{"compound": "gaseous Si(allyl)F3", "system": "name: (allyl)trifluorosilane", "method": "binary-encounter-Bethe (BEB) theory on Hartree-Fock orbitals with an ωB97M-V threshold", "remark": "not checked against measurements", "Maxwellian EII rate coefficient at kT_e = 2 eV [m³/s]": 1.4e-16, "Maxwellian EII rate coefficient at kT_e = 3 eV [m³/s]": 1.3e-15, "Maxwellian EII rate coefficient at kT_e = 5 eV [m³/s]": 9.4e-15, "Maxwellian EII rate coefficient at kT_e = 10 eV [m³/s]": 5.9e-14}
{"compound": "gaseous Ni(NH3)", "system": "name: amminenickel", "method": "binary-encounter-Bethe (BEB) theory on Hartree-Fock orbitals with an ωB97M-V threshold", "remark": "not checked against measurements; its ionization threshold is unsure; Hartree-Fock's electronic state may differ from DFT's; a ground state's spin is unsure; spin-contaminated", "Maxwellian EII rate coefficient at kT_e = 2 eV [m³/s]": 2.5e-15, "Maxwellian EII rate coefficient at kT_e = 3 eV [m³/s]": 8.6e-15, "Maxwellian EII rate coefficient at kT_e = 5 eV [m³/s]": 2.7e-14, "Maxwellian EII rate coefficient at kT_e = 10 eV [m³/s]": 7.9e-14}
{"compound": "gaseous W(OH)", "system": "name: hydroxotungsten", "method": "binary-encounter-Bethe (BEB) theory on Hartree-Fock orbitals with an ωB97M-V threshold", "remark": "not checked against measurements; Hartree-Fock's electronic state may differ from DFT's; a ground state's spin is unsure", "Maxwellian EII rate coefficient at kT_e = 2 eV [m³/s]": 7.7e-16, "Maxwellian EII rate coefficient at kT_e = 3 eV [m³/s]": 4e-15, "Maxwellian EII rate coefficient at kT_e = 5 eV [m³/s]": 1.8e-14, "Maxwellian EII rate coefficient at kT_e = 10 eV [m³/s]": 6.9e-14}
{"compound": "gaseous P(OH)3", "system": "name: trihydroxyphosphine", "method": "binary-encounter-Bethe (BEB) theory on Hartree-Fock orbitals with an ωB97M-V threshold", "remark": "not checked against measurements", "Maxwellian EII rate coefficient at kT_e = 2 eV [m³/s]": 1.4e-16, "Maxwellian EII rate coefficient at kT_e = 3 eV [m³/s]": 1.1e-15, "Maxwellian EII rate coefficient at kT_e = 5 eV [m³/s]": 7.7e-15, "Maxwellian EII rate coefficient at kT_e = 10 eV [m³/s]": 4.5e-14}
{"compound": "gaseous In(O2CH)", "system": "name: (formato)indium", "method": "binary-encounter-Bethe (BEB) theory on Hartree-Fock orbitals with an ωB97M-V threshold", "remark": "not checked against measurements", "Maxwellian EII rate coefficient at kT_e = 2 eV [m³/s]": 2.5e-16, "Maxwellian EII rate coefficient at kT_e = 3 eV [m³/s]": 1.8e-15, "Maxwellian EII rate coefficient at kT_e = 5 eV [m³/s]": 1.1e-14, "Maxwellian EII rate coefficient at kT_e = 10 eV [m³/s]": 5.3e-14}
{"compound": "gaseous RuCp(allyl)(CO)", "system": "name: (allyl)(carbonyl)(cyclopentadienyl)ruthenium", "method": "binary-encounter-Bethe (BEB) theory on Hartree-Fock orbitals with an ωB97M-V threshold", "remark": "not checked against measurements; Hartree-Fock's electronic state may differ from DFT's", "Maxwellian EII rate coefficient at kT_e = 2 eV [m³/s]": 1e-15, "Maxwellian EII rate coefficient at kT_e = 3 eV [m³/s]": 6.5e-15, "Maxwellian EII rate coefficient at kT_e = 5 eV [m³/s]": 3.6e-14, "Maxwellian EII rate coefficient at kT_e = 10 eV [m³/s]": 1.8e-13}
{"compound": "gaseous SiHMe2", "system": "name: hydridodimethylsilicon", "method": "binary-encounter-Bethe (BEB) theory on Hartree-Fock orbitals with an ωB97M-V threshold", "remark": "not checked against measurements", "Maxwellian EII rate coefficient at kT_e = 2 eV [m³/s]": 5.4e-16, "Maxwellian EII rate coefficient at kT_e = 3 eV [m³/s]": 3.1e-15, "Maxwellian EII rate coefficient at kT_e = 5 eV [m³/s]": 1.6e-14, "Maxwellian EII rate coefficient at kT_e = 10 eV [m³/s]": 7.5e-14}
{"compound": "gaseous B(OH2)", "system": "name: aquaboron", "method": "binary-encounter-Bethe (BEB) theory on Hartree-Fock orbitals with an ωB97M-V threshold", "remark": "not checked against measurements", "Maxwellian EII rate coefficient at kT_e = 2 eV [m³/s]": 1.1e-15, "Maxwellian EII rate coefficient at kT_e = 3 eV [m³/s]": 4.5e-15, "Maxwellian EII rate coefficient at kT_e = 5 eV [m³/s]": 1.7e-14, "Maxwellian EII rate coefficient at kT_e = 10 eV [m³/s]": 5.5e-14}
{"compound": "gaseous GeMe(vinyl)", "system": "name: methyl(vinyl)germanium", "method": "binary-encounter-Bethe (BEB) theory on Hartree-Fock orbitals with an ωB97M-V threshold", "remark": "not checked against measurements", "Maxwellian EII rate coefficient at kT_e = 2 eV [m³/s]": 6.8e-16, "Maxwellian EII rate coefficient at kT_e = 3 eV [m³/s]": 4.2e-15, "Maxwellian EII rate coefficient at kT_e = 5 eV [m³/s]": 2.2e-14, "Maxwellian EII rate coefficient at kT_e = 10 eV [m³/s]": 9.6e-14}
{"compound": "gaseous SeMe(iPr)", "system": "name: isopropyl(methyl)selenium", "method": "binary-encounter-Bethe (BEB) theory on Hartree-Fock orbitals with an ωB97M-V threshold", "remark": "not checked against measurements", "Maxwellian EII rate coefficient at kT_e = 2 eV [m³/s]": 7.3e-16, "Maxwellian EII rate coefficient at kT_e = 3 eV [m³/s]": 4.5e-15, "Maxwellian EII rate coefficient at kT_e = 5 eV [m³/s]": 2.5e-14, "Maxwellian EII rate coefficient at kT_e = 10 eV [m³/s]": 1.2e-13}
{"compound": "gaseous Al(SiH3)", "system": "name: (silyl)aluminium", "method": "binary-encounter-Bethe (BEB) theory on Hartree-Fock orbitals with an ωB97M-V threshold", "remark": "not checked against measurements", "Maxwellian EII rate coefficient at kT_e = 2 eV [m³/s]": 1.2e-15, "Maxwellian EII rate coefficient at kT_e = 3 eV [m³/s]": 5.9e-15, "Maxwellian EII rate coefficient at kT_e = 5 eV [m³/s]": 2.6e-14, "Maxwellian EII rate coefficient at kT_e = 10 eV [m³/s]": 9.5e-14}
{"compound": "gaseous NBr", "system": "name: nitrogen monobromide", "method": "binary-encounter-Bethe (BEB) theory on Hartree-Fock orbitals with an ωB97M-V threshold", "remark": "not checked against measurements; its ionization threshold is unsure", "Maxwellian EII rate coefficient at kT_e = 2 eV [m³/s]": 1.2e-16, "Maxwellian EII rate coefficient at kT_e = 3 eV [m³/s]": 1e-15, "Maxwellian EII rate coefficient at kT_e = 5 eV [m³/s]": 7.1e-15, "Maxwellian EII rate coefficient at kT_e = 10 eV [m³/s]": 3.7e-14}
{"compound": "gaseous MoMe(CO)", "system": "name: carbonyl(methyl)molybdenum", "method": "binary-encounter-Bethe (BEB) theory on Hartree-Fock orbitals with an ωB97M-V threshold", "remark": "not checked against measurements; Hartree-Fock's electronic state may differ from DFT's", "Maxwellian EII rate coefficient at kT_e = 2 eV [m³/s]": 6.9e-16, "Maxwellian EII rate coefficient at kT_e = 3 eV [m³/s]": 4.1e-15, "Maxwellian EII rate coefficient at kT_e = 5 eV [m³/s]": 2.1e-14, "Maxwellian EII rate coefficient at kT_e = 10 eV [m³/s]": 9.1e-14}
{"compound": "gaseous ReI3", "system": "name: rhenium triiodide", "method": "binary-encounter-Bethe (BEB) theory on Hartree-Fock orbitals with an ωB97M-V threshold", "remark": "not checked against measurements; Hartree-Fock's electronic state may differ from DFT's", "Maxwellian EII rate coefficient at kT_e = 2 eV [m³/s]": 9.6e-16, "Maxwellian EII rate coefficient at kT_e = 3 eV [m³/s]": 6.9e-15, "Maxwellian EII rate coefficient at kT_e = 5 eV [m³/s]": 3.9e-14, "Maxwellian EII rate coefficient at kT_e = 10 eV [m³/s]": 1.7e-13}
{"compound": "gaseous MoOF", "system": "name: fluorooxomolybdenum", "method": "binary-encounter-Bethe (BEB) theory on Hartree-Fock orbitals with an ωB97M-V threshold", "remark": "not checked against measurements; Hartree-Fock's electronic state may differ from DFT's", "Maxwellian EII rate coefficient at kT_e = 2 eV [m³/s]": 1.9e-16, "Maxwellian EII rate coefficient at kT_e = 3 eV [m³/s]": 1.3e-15, "Maxwellian EII rate coefficient at kT_e = 5 eV [m³/s]": 7.8e-15, "Maxwellian EII rate coefficient at kT_e = 10 eV [m³/s]": 4e-14}
{"compound": "gaseous [CuF]2", "system": "name: copper monofluoride dimer", "method": "binary-encounter-Bethe (BEB) theory on Hartree-Fock orbitals with an ωB97M-V threshold", "remark": "not checked against measurements; its ionization threshold is unsure; Hartree-Fock's electronic state may differ from DFT's", "Maxwellian EII rate coefficient at kT_e = 2 eV [m³/s]": 8.4e-17, "Maxwellian EII rate coefficient at kT_e = 3 eV [m³/s]": 7.7e-16, "Maxwellian EII rate coefficient at kT_e = 5 eV [m³/s]": 6e-15, "Maxwellian EII rate coefficient at kT_e = 10 eV [m³/s]": 3.8e-14}
{"compound": "gaseous GaClBr", "system": "name: bromochlorogallium", "method": "binary-encounter-Bethe (BEB) theory on Hartree-Fock orbitals with an ωB97M-V threshold", "remark": "not checked against measurements", "Maxwellian EII rate coefficient at kT_e = 2 eV [m³/s]": 2.9e-16, "Maxwellian EII rate coefficient at kT_e = 3 eV [m³/s]": 2.4e-15, "Maxwellian EII rate coefficient at kT_e = 5 eV [m³/s]": 1.5e-14, "Maxwellian EII rate coefficient at kT_e = 10 eV [m³/s]": 7.6e-14}
{"compound": "gaseous Fe(CO)(NO)", "system": "name: carbonyl(nitrosyl)iron", "method": "binary-encounter-Bethe (BEB) theory on Hartree-Fock orbitals with an ωB97M-V threshold", "remark": "not checked against measurements; its ionization threshold is unsure; Hartree-Fock's electronic state may differ from DFT's; spin-contaminated", "Maxwellian EII rate coefficient at kT_e = 2 eV [m³/s]": 3e-16, "Maxwellian EII rate coefficient at kT_e = 3 eV [m³/s]": 1.7e-15, "Maxwellian EII rate coefficient at kT_e = 5 eV [m³/s]": 9.6e-15, "Maxwellian EII rate coefficient at kT_e = 10 eV [m³/s]": 4.9e-14}
{"compound": "gaseous GeH2Et2", "system": "name: diethylgermane", "method": "binary-encounter-Bethe (BEB) theory on Hartree-Fock orbitals with an ωB97M-V threshold", "remark": "not checked against measurements", "Maxwellian EII rate coefficient at kT_e = 2 eV [m³/s]": 2.9e-16, "Maxwellian EII rate coefficient at kT_e = 3 eV [m³/s]": 2.7e-15, "Maxwellian EII rate coefficient at kT_e = 5 eV [m³/s]": 1.9e-14, "Maxwellian EII rate coefficient at kT_e = 10 eV [m³/s]": 1e-13}
{"compound": "gaseous BMeCl", "system": "name: chloro(methyl)boron", "method": "binary-encounter-Bethe (BEB) theory on Hartree-Fock orbitals with an ωB97M-V threshold", "remark": "not checked against measurements", "Maxwellian EII rate coefficient at kT_e = 2 eV [m³/s]": 3.2e-16, "Maxwellian EII rate coefficient at kT_e = 3 eV [m³/s]": 2e-15, "Maxwellian EII rate coefficient at kT_e = 5 eV [m³/s]": 1.1e-14, "Maxwellian EII rate coefficient at kT_e = 10 eV [m³/s]": 5.7e-14}
{"compound": "gaseous GaCl2(NMe2)", "system": "name: dichloro(dimethylamido)gallium", "method": "binary-encounter-Bethe (BEB) theory on Hartree-Fock orbitals with an ωB97M-V threshold", "remark": "not checked against measurements", "Maxwellian EII rate coefficient at kT_e = 2 eV [m³/s]": 3.5e-16, "Maxwellian EII rate coefficient at kT_e = 3 eV [m³/s]": 2.8e-15, "Maxwellian EII rate coefficient at kT_e = 5 eV [m³/s]": 1.9e-14, "Maxwellian EII rate coefficient at kT_e = 10 eV [m³/s]": 1.1e-13}
{"compound": "gaseous AlF", "system": "name: aluminium monofluoride", "method": "binary-encounter-Bethe (BEB) theory on Hartree-Fock orbitals with an ωB97M-V threshold", "remark": "not checked against measurements", "Maxwellian EII rate coefficient at kT_e = 2 eV [m³/s]": 2.1e-16, "Maxwellian EII rate coefficient at kT_e = 3 eV [m³/s]": 1.4e-15, "Maxwellian EII rate coefficient at kT_e = 5 eV [m³/s]": 7.7e-15, "Maxwellian EII rate coefficient at kT_e = 10 eV [m³/s]": 3.3e-14}
{"compound": "gaseous GeCl2(NHMe2)", "system": "name: dichloro(dimethylamine)germanium", "method": "binary-encounter-Bethe (BEB) theory on Hartree-Fock orbitals with an ωB97M-V threshold", "remark": "not checked against measurements", "Maxwellian EII rate coefficient at kT_e = 2 eV [m³/s]": 5.1e-16, "Maxwellian EII rate coefficient at kT_e = 3 eV [m³/s]": 3.9e-15, "Maxwellian EII rate coefficient at kT_e = 5 eV [m³/s]": 2.5e-14, "Maxwellian EII rate coefficient at kT_e = 10 eV [m³/s]": 1.2e-13}
{"compound": "gaseous AlCl(NH2)2", "system": "name: diamidochloroaluminium", "method": "binary-encounter-Bethe (BEB) theory on Hartree-Fock orbitals with an ωB97M-V threshold", "remark": "not checked against measurements", "Maxwellian EII rate coefficient at kT_e = 2 eV [m³/s]": 2.4e-16, "Maxwellian EII rate coefficient at kT_e = 3 eV [m³/s]": 2.1e-15, "Maxwellian EII rate coefficient at kT_e = 5 eV [m³/s]": 1.4e-14, "Maxwellian EII rate coefficient at kT_e = 10 eV [m³/s]": 7.5e-14}